DFT results

- dimolybdenum carbide [Pbcn, #60], solute Co atoms, rich limits set by the pure elements or spontaneous vacancies, ignoring other compounds: r2SCAN meta-GGA (remark: not checked against measurements; this route is in doubt) Q_int (equilibrium, Mo-rich, from the most stable site) 3.28 eV, Q_int (equilibrium, C-rich, from the most stable site) 3.53 eV
- CoSi2 [Fm-3m], dissolved W, rich limits set by the pure elements or spontaneous vacancies, ignoring other compounds: optB86b-vdW on r2SCAN geometries (remark: not checked against measurements) Q_int (equilibrium, Co-rich, from the most stable site) 3.59 eV, Q_int (equilibrium, Si-rich, from the most stable site) 2.99 eV
- MoN [Pnma], dissolved Al, rich limits set by the pure elements or spontaneous vacancies, ignoring other compounds: optB86b-vdW on r2SCAN geometries (remark: not checked against measurements; the perfect host can distort, which makes this less sure; this route is in doubt) Q_int (equilibrium, Mo-rich, from the most stable site) 8.94 eV, Q_int (equilibrium, N-rich, from the most stable site) 10.01 eV
- titanium disilicide [Fddd, #70], solute Zn atoms, rich limits set by the pure elements or spontaneous vacancies, ignoring other compounds: r2SCAN meta-GGA (remark: not checked against measurements) Q_int (equilibrium, Ti-rich, from the most stable site) 2.97 eV, Q_int (equilibrium, Si-rich, from the most stable site) 2.17 eV
- hafnium nitride [Fm-3m, #225], solute Ag atoms, rich limits set by the pure elements or spontaneous vacancies, ignoring other compounds: r2SCAN meta-GGA (remark: not checked against measurements) Q_int (equilibrium, Hf-rich, from the most stable site) 9.03 eV, Q_int (equilibrium, N-rich, from the most stable site) 9.91 eV
- nickel monosilicide [Pnma, #62], solute Ag atoms, rich limits set by the pure elements or spontaneous vacancies, ignoring other compounds: optB86b-vdW on r2SCAN geometries (remark: not checked against measurements) Q_int (equilibrium, Ni-rich, from the most stable site) 4.11 eV, Q_int (equilibrium, Si-rich, from the most stable site) 3.37 eV
- Ta4N3 [I4/mmm, #139], solute Al atoms, an ordered alloy, rich limits set by the pure elements or spontaneous vacancies, ignoring other compounds: PBEsol on r2SCAN geometries (remark: not checked against measurements) Q_int (equilibrium, Ta-rich, from the most stable site) 8.29 eV, Q_int (equilibrium, N-rich, from the most stable site) 9.29 eV
- tantalum nitride [P-6m2, #187], solute Co atoms, rich limits set by the pure elements or spontaneous vacancies, ignoring other compounds: PBEsol on r2SCAN geometries (remark: not checked against measurements) Q_int (equilibrium, Ta-rich, from the most stable site) 7.15 eV, Q_int (equilibrium, N-rich, from the most stable site) 9.82 eV
- Ti2N [P42/mnm], dissolved Ru, rich limits set by the pure elements or spontaneous vacancies, ignoring other compounds: PBEsol on r2SCAN geometries (remark: not checked against measurements; a lower, disordered structure isn't counted; this route is in doubt) Q_int (equilibrium, Ti-rich, from the most stable site) 2.70 eV, Q_int (equilibrium, N-rich, from the most stable site) 4.91 eV
- pentatitanium trisilicide [P63/mcm, #193], solute Ag atoms, rich limits set by the pure elements or spontaneous vacancies, ignoring other compounds: RPBE on r2SCAN geometries (remark: not checked against measurements) Q_int (equilibrium, Ti-rich, from the most stable site) 1.90 eV, Q_int (equilibrium, Si-rich, from the most stable site) 2.13 eV
- tantalum carbide [Fm-3m, #225], solute Cu atoms, rich limits set by the pure elements or spontaneous vacancies, ignoring other compounds: optB86b-vdW on r2SCAN geometries (remark: not checked against measurements) Q_int (equilibrium, Ta-rich, from the most stable site) 6.18 eV, Q_int (equilibrium, C-rich, from the most stable site) 6.03 eV
- tungsten disilicide [I4/mmm, #139], solute Li atoms, rich limits set by the pure elements or spontaneous vacancies, ignoring other compounds: optB86b-vdW on r2SCAN geometries (remark: not checked against measurements; may not be converged with the cell's size; this route is in doubt) Q_int (equilibrium, W-rich, from the most stable site) 5.40 eV, Q_int (equilibrium, Si-rich, from the most stable site) 4.94 eV